Computed values

Compound & Symmetry & Method & Remark & Formation energy from the elements [eV per atom] \\
\hline
Zn$_2$Pd$_3$PtSi$_4$ & C2 & PET-OMat-S (machine-learned potential) & - & -0.41 \\
strontium thioaluminate (SrAl$_2$S$_4$) & I422 & DFT (LDA) & - & -1.57 \\
ordered Mg$_{0.5}$Hg$_{0.5}$Se$_{0.75}$Te$_{0.25}$ & R3m & vdW-DF3-opt1 & doubtful: it includes the strain energy of another functional's geometry & -0.61 \\
Ti$_2$TaW$_5$ & C2/m & SevenNet-l3i5 (machine-learned potential) & - & -0.09 \\
lithium hexafluoroarsenate (LiAsF$_6$) & C2/m & PET-MAD-S 1.6 (machine-learned potential) & - & -2.59 \\
ordered NaIn$_{0.5}$Ga$_{0.5}$Te$_2$ & I$\bar{4}$2m & PET-MAD-S 1.6 (machine-learned potential) & - & -0.72 \\
K$_2$TiF$_4$Cl$_2$ & C2/m & hybrid DFT (HSE06) & - & -2.91 \\
CaMgZn2In & I-4m2 & rVV10 & - & -0.25 \\
HfMnPdRh & F$\bar{4}$3m & DFT (PBEsol) & - & -0.47 \\
Sr2ZnBi2 & Cmc21 & rev-vdW-DF2 & doubtful: it includes the strain energy of another functional's geometry & -0.68 \\
TiPtAl2 & P4/mmm & RPA@r2SCAN & - & -0.77 \\
Ru$_5$PdSi$_4$ & P4/mmm & SevenNet-l3i5 (machine-learned potential) & - & -0.51 \\
Ta4P4Te3Se & C2 & DFT (r2SCAN) & - & -0.52 \\
MgGa$_5$ & P$\bar{6}$2m & PET-OMat-S (machine-learned potential) & - & -0.03 \\
ordered Cs$_{0.5}$Rb$_{0.5}$LiZnO$_2$ & C222 & SevenNet-l3i5+D3(BJ) (machine-learned potential) & - & -1.58 \\
BaSrSn & F$\bar{4}$3m & DFT (PBEsol) & - & -0.59 \\
Mg$_2$Zn$_3$CdSe$_4$Te$_2$ & P1 & MACE-MPA-0+D3(BJ) (machine-learned potential) & - & -0.73 \\
Ti$_3$Ni$_2$PdGe$_3$ & Amm2 & DFT (LDA) & - & -0.73 \\
ordered In$_{0.75}$Ga$_{0.25}$S & Cmcm & SevenNet-0 (machine-learned potential) & - & -0.51 \\
AgIn$_2$SbS$_2$ & I$\bar{4}$m2 & PET-MAD-S 1.6 (machine-learned potential) & - & -0.39 \\
Rh$_7$Sn & Fm$\bar{3}$m & LAK & - & -0.13 \\
SrPtH$_2$ & R$\bar{3}$m & DFT (PBEsol) & - & -0.57 \\
Ni$_4$NbWAl$_6$ & C2/m & DFT (r2SCAN) & - & -0.37 \\
Zr$_2$FeHg & P4/mmm & DFT (PBEsol) & - & -0.24 \\